Computed values

orthorhombic MnFeBeB (#26), transition: Curie | PBE disordered spins, mean field | Curie temperature T<sub>C</sub> in the mean-field approximation from the spin-disordered state: 1191 K